crystal & space group & case & functional & remark & result \\
\hline
supported Re_2 cluster on W(110) with a half-monolayer (2×1) adlayer of O in 3-fold hollows & - & lowest-energy configuration found, surface reaction allowed & r2SCAN+rVV10 & it reacts with the surface, and a lower structure may well be missing & r$_{min}$(Re-Re) within the cluster 2.85 angstrom; shortest distance to a surface O atom 1.80 angstrom; cluster charge by Bader (QTAIM) partitioning 0.83 e; net spin magnetization of the cluster by Hirshfeld partitioning 0.0 Bohr magnetons; cluster–support adhesion energy, E$_{adh}$ (gas-phase cluster fixed in the adsorbed geometry as reference, positive for binding) 10.65 eV \\
monoclinic hafnium(IV) oxide & P2$_{1}$/c & defect pair of Hf-site Mg and the Cu interstitial, charge 0, spin 1/2, about C1 symmetry, nucleus: Cu with 4 O at 1.90 to 1.95 Å, 1 Mg at 2.46 Å and 1 Hf at 2.65 Å, part of the defect and with the most spin & DD-PBE0 on HSE06 geometries & not checked against measurements & e²Qq/h for ⁶³Cu 37.3 MHz \\
Al(C2H5)3 adsorbed on Al/Co-terminated CoAl(110) precovered with 17.6 Co per nm² & - & 0.91 nm² cell & rev-vdW-DF2 & an adsorbed state may be short-lived; it may split as it lands & net atoms-in-molecules (AIM) charge of the adsorbate 0.22 e; work function shift upon adsorption -0.82 eV; highest unscaled harmonic adsorbate frequency ω$_{max}$ 3001 1/cm \\
single Si adatom on 4H-SiC(0001), with one H on each top Si atom & - & - & transition-state theory on r2SCAN+rVV10 & this method missed its lab check on barriers; the adatom is metastable, as it's lower once it enters or rearranges the surface; it has partly or wholly broken a bond of the surface; the prefactor is assumed, and may be tenfold off & adatom hop rate per path along the easy diffusion direction at 25 °C 4.8e-09 s⁻¹; adatom hop rate per path along the easy diffusion direction at 100 °C 0.00011 s⁻¹; adatom hop rate per path along the easy diffusion direction at 250 °C 10 s⁻¹; adatom hop rate per path along the easy diffusion direction at 400 °C 6200 s⁻¹ \\
gaseous SbCl2(NiPr2) & - & name: dichloro(diisopropylamido)antimony & ωB97M-V without VV10//ωB97X-D3(BJ) & - & μ 3.79 D \\
Cl-substituted cubic ZnS (F-43m) ([Cl] = 4.0×10²⁰ cm⁻³, 1.56% of S sites) & - & regularly spaced neutral dopants, constrained to the pristine r2SCAN cell & r2SCAN & not checked against measurements & mean linear eigenstrain of the cell 0.221 %; ratio of linear lattice strain to dopant concentration, ε/N 5.53 Å3; calculated band gap change due to dopant-induced lattice strain alone -0.031 eV \\
clean TiN(100) surface & - & surface N atom (bonded to 5 Ti, and to Al of the adsorbate; 0.2 Å above the adsorbate-free surface's top heavy atom; one of 2 alike) beside the adsorbed product of the step AlMe2(OiPr) → AlMe(OiPr)* + Me*, areal coverage of 0.86 per square nanometer & r2SCAN+rVV10 & the program warned about the relaxation's electronic state; the product may have lower forms & minimum N–Ti bond length 2.23 angstrom; longest N–Ti bond 2.26 angstrom; length of the N-Al bond to the adsorbed species 1.99 angstrom \\
*SiH(CH$_{3}$)$_{3}$ → *Si(CH$_{3}$)$_{3}$ + *H on Mo(110) predosed with chlorine to 8.0 atoms nm⁻² & - & supercell area of 1.12 nm² & harmonic transition-state theory on RPBE//rev-vdW-DF2 & the layer rearranges into a higher form than its reference, and a lower one may exist; may be too fast, as any rise to the separated fragments isn't counted & log10 γ (reaction probability per gas-phase collision with the surface, no blocking by the layer, 300 °C) -21.1 \\
reaction Co(iPr-amd)2* → Co(CH3CH(CH2)NC(CH3)NCH(CH3)CH3)(iPr-amd)* + H* on Co/Si-terminated CoSi(100) precovered with 0.6 iPr-amd per nm² & - & 1.56 nm² cell, iPr-amd: N,N'-diisopropylacetamidinate & harmonic transition-state theory on RPBE//rev-vdW-DF2 & the barrier may be far too high, as the path may not begin at the reactant's lowest pose; may be too fast, as any rise to the separated fragments isn't counted; may be bound too weakly, as this method favours another spin & log10 γ (reaction probability per gas-phase collision with the surface, no blocking by the layer, 300 °C) -45.4 \\
amorphous In-Ga-Zn oxide (In:Ga:Zn = 10:1:1) & - & O atom (bonded to 3 In; 3.83 Å from the defect) at interstitial H (charge -1; as a hydroxyl; nearest metals Ga at 2.7 Å, Zn at 2.7 Å, In at 2.8 Å, In at 3.0 Å and In at 3.2 Å) & r2SCAN & not checked against measurements; a learned potential made the glass; it may ionize in a larger cell; metals trap two of the electrons, and in HSE06 such forms are almost never as stable as charge +1; includes a lasting rearrangement of the glass; without the cell's charged background, about 0.2 eV higher per unit of positive charge; with the core hole its sign may differ & initial-state O 1s core-level shift (CLS) from the mean O binding energy in the defect-free film -0.34 eV; defect-induced initial-state shift in the O 1s binding energy of the same atom 0.07 eV \\
boron nitride & F$\bar{4}$3m & B-site Sr & r2SCAN & this charge state isn't settled & closest strontium–nitrogen distance, charge state +2 2.01 angstrom; off-center displacement of Sr (charge state +2) 0.07 angstrom; closest strontium–nitrogen distance, charge state +1 1.99 angstrom; off-center displacement of Sr (charge state +1) 0.14 angstrom \\
Zr(NEtMe)4 adsorbed on β-Si3N4(0001) with 6.0 OH and 6.0 NH per nm² & - & non-dissociative adsorption, θ = 0.67 nm⁻² & HSE06-D3//r2SCAN+rVV10 & not checked against measurements; the surface is metastable, as it has a lower form; at best metastable, as a reacted form is lower in r2SCAN+rVV10 & binding energy to the surface (negative if bound) -1.01 eV \\
Si-Cl hydrolysis of Si(SiH$_{3}$)$_{3}$-Cl by H2O (halogen-etched Si cluster model, aqueous) & - & in water alone, 1 additional explicit solvent water, direct route with no adduct & DLPNO-CCSD(T)/CBS//B3LYP-D4 plus ωB97M-V/SMD solvation & this method missed its lab check & ΔG$_{RC}$ relative to isolated reactants (T = 25 °C) 26.1 kJ/mol; ΔG(separated reactants → product complex) at 25 °C 44.7 kJ/mol \\
Nb$_{4}$N$_{3}$ & I4/mmm & fluorine trapped by the niobium vacancy, energetically most favorable Nb site, F adjacent to 5 Nb and 12 N, including the cost of creating the vacancy, HF as F source with H$_{2}$ as by-product, elemental Nb reference & r2SCAN+rVV10 on rescaled r2SCAN geometries & not checked against measurements & heat of solution without zero-point correction 1.38 eV; ZPE-corrected solution energy (ZPE from r2SCAN) 1.30 eV \\
α-aluminium trifluoride & - & Al-site Nb & G0W0 from r2SCAN + r2SCAN relaxation energies & less sure for a partly filled d or f shell; an unsure finite-size correction; the host's gap may be too narrow; not converged with the cell's size; not checked against measurements & charge-state transition level (+/2+) referenced to the VBM 5.35 eV \\
titanium disilicide & Fddd & vacancy-mediated Ca diffusion, Si-site substitutional–vacancy pair, vacancy also on the Si site, a shortest and c longest axis & r2SCAN & - & Q$_{Bader}$(Ca), lowest-energy state 1.11 e; m_Ca, lowest-energy state 0 Bohr magnetons; defect-induced volume change upon relaxation, lowest-energy state 11.0 Å3; shortest Ca-Ti distance in the lowest-energy state 2.58 angstrom; shortest Ca-Si distance in the lowest-energy state 2.75 angstrom \\
the reaction Cu(hfac)(cod)* → Cu(cyclo[CH2CH2CHCHCH2CHCHCH])(hfac)* + H* on Al/Cu-terminated θ-CuAl2(101) & - & cod: 1,5-cyclooctadiene, hfac: hexafluoroacetylacetonate & rev-vdW-DF2 & this method missed its lab check; it probably has a faster way to split; further bonds break past the saddle & activation energy from the adsorbed reactant 1.24 eV; transition-state energy relative to the gas-phase reactant -1.19 eV \\
otherwise H-saturated Si(110) surface & - & band of the bend of SiH bonded to three Si (4 modes per cell) beside the reacting site before the step PH3(g) → PH2* + H* (at two bonded surface atoms (bare Si and bare Si)), 1.3 nm² surface cell & PBEsol & not checked against measurements & surface-normal component of the infrared intensity per cell 1.7 km/mol \\
SiBr$_{3}$NH$_{2}$ + NH$_{3}$ → SiBr$_{2}$(NH$_{2}$)$_{2}$ + HBr (gas-phase protonolysis) & - & - & r2SCAN-D4//ωB97X-D3(BJ) & the same calculation in ωB97M-V missed its lab check on activation energies & activation enthalpy at 298 K relative to the separated reactants on the singlet surface 8.5 kJ/mol \\
first-order saddle point on the gas-phase protolysis pathway from In(CH$_{3}$)$_{2}$Cl + HCl to In(CH$_{3}$)Cl$_{2}$ + CH$_{4}$ & - & singlet reaction channel & ωB97X-D3(BJ) & - & abs(ν$_{imag}$) 1062 1/cm; Hirshfeld charge of the first reactant fragment 0.07 e \\
amorphous In-Zn oxide (In:Zn = 1:2) & - & In atom (bonded to 6 O at 2.06 to 2.40 Å), defect-free, quenched sample 5 & HSE06 on r2SCAN geometries & such values missed their lab check, which had only other elements; a learned potential made the glass & indium-115 quadrupolar coupling C_Q -99 MHz \\
grain-boundary diffusion of Hf along the Σ11 (113)[1$\bar{1}$0] symmetric tilt boundary of fcc Rh & - & - & RPBE & the same calculation in r2SCAN missed its lab check & energy barrier for migration along [1$\bar{1}$0] of the pair formed by Hf on a Rh site and a Rh vacancy 1.34 eV; energy barrier for migration along [33$\bar{2}$] of the pair formed by Hf on a Rh site and a Rh vacancy 2.07 eV \\
amorphous In-Ga-Zn oxide (In:Ga:Zn = 5:1:6) & - & Zn atom (bonded to 4 O; 3.31 Å from the defect) at an O vacancy holding two H (charge 0; as two H on metals; the missing O was bonded to 4 Zn; nearest metals Zn at 1.9 Å, Zn at 1.9 Å, Zn at 1.9 Å, Zn at 2.2 Å and Ga at 3.5 Å) & r2SCAN & not checked against measurements; a learned potential made the glass; with the core hole its sign may differ & initial-state Zn 1s core-level shift (CLS) from the mean Zn binding energy in the defect-free film 0.00 eV; defect-induced initial-state shift in the Zn 1s binding energy of the same atom -0.19 eV \\
gaseous Ir(NH2)2F4 & - & - & ωB97X-D3(BJ) & - & dipole moment μ 0.01 D \\